## CaNbN2 (P4/nmm)
r2SCAN results
net magnetization: 0.00 μB/atom

## KIrO3 (Cmcm)
PBE results
net magnetization: 0.00 μB/atom

## Cs3Cu3Sb2 (R-3m)
HSE06 results
net magnetization: 0.00 μB/atom

## Ba5Pb3O (I4/mcm)
PBE results
net magnetization: 0.10 μB/atom